Simulation summary

## BaCdO2 (P4/mmm)
HSE06 results
calculated E_gap: 0.00 eV